Computed values

r2SCAN on r2SCAN+rVV10 geometries gives a surface Co atom (bonded to 7 Si, and to Br of the adsorbate; 0.5 Å below the adsorbate-free surface's top heavy atom; one of 2 alike) beside intact adsorbed TiBr4 on uncovered (111) face of CoSi2 with a terminal silicon–cobalt–silicon trilayer (adsorbed at a surface density of 0.91 × 10¹⁴ per cm²) (remark: partly dissociated, with a bond stretched by over 18%; at best metastable, as a reacted form is lower) a Bader charge of Co (ground state) of -0.83 e and a Bader charge of Co (with the core hole, counting its charge) of -0.57 e.
r²SCAN gives amorphous ZrO2 with one added Co atom (for q = +3, averaged over cells with only the lowest-energy site of each counted) (remark: a learned potential made the glass) a Bader charge of Co of 1.56 e and a net spin moment of 2.7 μB.
r2SCAN on r2SCAN+rVV10 geometries gives a surface Co atom (bonded to 9 Co, and to O of the adsorbate; level with the adsorbate-free surface's top heavy atom; one of 3 alike) beside reacted SOCl2 (split into S (on Co), O (on Co) and 2 × Cl (on Co)) on bare Co(0001) slab (adsorbed at a surface density of 1.19 × 10¹⁴ per cm²) (remark: other products may be lower) a Bader charge of Co (ground state) of 0.29 e, a Bader charge of Co (with the core hole, counting its charge) of 0.13 e, a local spin moment of Co (ground state) of 1.91 μB and a local spin moment of Co (with the core hole) of 0.58 μB.
r²SCAN gives Co on Hf's site in HfB2 (space group P6/mmm) a Bader charge of Co of 0.70 e, a magnetic moment of Co of 2.12 μB, a relaxation volume of -3.4 Å³, a shortest Co-B distance of 2.48 Å and a shortest Co-Hf distance of 3.11 Å.
r²SCAN gives Co migration by the vacancy mechanism in MoSi2 (space group I4/mmm) (on Si's site, paired with a vacancy of Si) a Bader charge of Co (at the transition state) of -0.04 e, a magnetic moment of Co (at the transition state) of 1.88 μB, a relaxation volume (at the transition state) of 0.8 Å³, a shortest Co-Si distance (at the transition state) of 2.31 Å and a shortest Co-Mo distance (at the transition state) of 2.57 Å.
r²SCAN gives Co migration by the vacancy mechanism in RuSi (space group Pm-3m) (on Ru's site, paired with a vacancy of Ru) a Bader charge of Co (at the transition state) of -0.40 e, a magnetic moment of Co (at the transition state) of 0.63 μB, a relaxation volume (at the transition state) of -1.0 Å³, a shortest Co-Si distance (at the transition state) of 2.39 Å and a shortest Co-Ru distance (at the transition state) of 2.79 Å.
r²SCAN predicts that amorphous Nb2O5 with one added Co atom (charge: +2, configurational average over supercells) (remark: a learned potential made the glass) has a Bader charge of Co (at the transition state of migration) of 1.39 e, a net spin moment (at the transition state of migration) of 3 μB, a distance from Co to its nearest atom (at the transition state of migration) of 1.92 Å and a strain energy of the glass (at the transition state of migration) of 1.98 eV.
r²SCAN gives vacancy-assisted cobalt migration in IrO2 (space group P42/mnm, #136) (Ir-site substitutional–vacancy pair, vacancy also on the Ir site) a Bader charge of Co (at the transition state) of 1.58 e, a magnetic moment of Co (at the transition state) of 2.73 μB, a relaxation volume (at the transition state) of -1.6 Å³ and a shortest Co-O distance (at the transition state) of 1.89 Å.